DFT results

With DD-PBE0 on HSE06 geometries, we obtain for a Hg_Mg center in rock-salt MgO (charge -1, spin 1/2, about Oh symmetry, nucleus: Mg with 6 O at 2.10 to 2.13 Å, 2.97 Å from the atom with the most spin, mean of 12 alike) a ²⁵Mg NQCC of 2.73 MHz and a spin density integrated over the atom's Voronoi cell of 0.004 electrons.